compound, symmetry, case, functional, remark, result
ZnAuCsSe2, "Cmme, orthorhombic", -, r²SCAN, -, "lowest ω_opt(Γ) (< 0 if imaginary) 40.85 cm-1; ⟨ε_∞⟩ 5.322; n_avg (long-wavelength limit, mean over directions) 2.307"
AlZr2, "I4/mcm, tetragonal", -, HISS, -, lowest ω_opt(Γ) (< 0 if imaginary) 120.6 cm-1
Nb4B2SnSe, "P-6m2, hexagonal", -, MACE-MPA-0 (machine-learned potential), -, lowest ω_opt(Γ) (< 0 if imaginary) 68.10 cm-1
NbPd2, Immm, "-3% biaxial strain in the (100) plane, other dimensions held", PET-OMat-S (machine-learned potential), -, lowest ω_opt(Γ) (< 0 if imaginary) 148.5 cm-1
NbTiN2, "Pmm2, orthorhombic", -, PET-MAD-S 1.6 (machine-learned potential), -, lowest ω_opt(Γ) (< 0 if imaginary) 254.1 cm-1
AuAgNa2Te2, "P-6m2, hexagonal", -, LDA, -, lowest ω_opt(Γ) (< 0 if imaginary) -61.59 cm-1
Be4Na4AsP3, "I4mm, tetragonal", under an applied pressure of 3 GPa, PBEsol, -, "lowest ω_opt(Γ) (< 0 if imaginary) 139.2 cm-1; ⟨ε_∞⟩ 7.691; n_avg (long-wavelength limit, mean over directions) 2.773"
In3Sc2YN6, "P3m1, trigonal", -, r²SCAN, -, lowest ω_opt(Γ) (< 0 if imaginary) 67.43 cm-1; direction-averaged lattice contribution to the thermal conductivity at room temperature 8.226 W/mK; 300 K lattice thermal conductivity (LTC) transverse to the c axis 9.308 W/mK; Tr(κ_L)/3 at room temperature with zero isotopic mass variance 8.231 W/mK
Cs2SrS2O8, R-3m, -, PBEsol, -, "lowest ω_opt(Γ) (< 0 if imaginary) -55.93 cm-1; ⟨ε_∞⟩ 2.750; n_avg (long-wavelength limit, mean over directions) 1.658; optical birefringence (extraordinary minus ordinary) -0.014"
Fr2BaSrF6, Fm-3m, -2% biaxial strain in the (111) plane, PBEsol, doubtful: the cell may not be fully relaxed, lowest ω_opt(Γ) (< 0 if imaginary) -75.57 cm-1
Ag3SO4F, "P-43m, cubic", under an applied pressure of 4 GPa, HSE06, -, lowest ω_opt(Γ) (< 0 if imaginary) 32.01 cm-1
Hg3BeS2Te2, "R3m, rhombohedral", -, PBEsol, -, lowest ω_opt(Γ) (< 0 if imaginary) 14.25 cm-1
PtZrSSe3, "P3m1, trigonal", +0.75% isotropic strain within the (0001) plane, r2SCAN+D3(BJ), -, lowest ω_opt(Γ) (< 0 if imaginary) 27.16 cm-1
Sn2ZnCdO6, "R3, rhombohedral", fixed CoZnSn2O6 cell, r²SCAN, -, lowest ω_opt(Γ) (< 0 if imaginary) 126.5 cm-1
Cd3Mg2S5, R3m, -, PBEsol, -, lowest ω_opt(Γ) (< 0 if imaginary) 31.10 cm-1
BiLi2CsBr6, "R-3, rhombohedral", +1% isotropic strain within the (10-10) plane, r²SCAN, -, "lowest ω_opt(Γ) (< 0 if imaginary) 29.26 cm-1; ⟨ε_∞⟩ 2.998; n_avg (long-wavelength limit, mean over directions) 1.732"